Calculated properties

crystal & space group & case & method & remark & work function [eV] \\
\hline
TaMoS3Se & Cm & sheet, 3 layers & rVV10 & doubtful & 5.87 \\
monoclinic Y₆P₅As (010) & C2/m & d_slab = 17.9 Å & HSE06 & - & 3.89 \\
Sc4Ag2CuAl & R-3m & (11-20) surface, 11.8 Å film & HISS & - & 3.75 \\
β-molybdenum digermanide (100) & - & d_slab = 9.9 Å & PBEsol & - & 4.69 \\